| Compound | Space group | Method | Result |
|---|---|---|---|
| PdO₂F | C222₁, #20 | RPA@r2SCAN | formation energy per atom -0.4 eV atom⁻¹ |
| Sn₃Se₂I₂ | C2/m, #12 | rVV10 | conduction-band effective mass 0.24 m₀ |